Within r2SCAN+rVV10, an As DB (backed by 2 Ga + 1 In) near the Al2O3/In0.5Ga0.5As(110) interface (1.0 Å into the In0.5Ga0.5As from interface 1, the upper (110) face of In0.5Ga0.5As against Al2O3, total charge 0, reaction: As• + H2O → As-OH + H) (remark: one path at one site in one model; the released atom ends up bonded, not free; an end point may not be fully relaxed; not checked against measurements) is found to have an EFS relative to neutral DB + H2O(g) of 0.78 eV.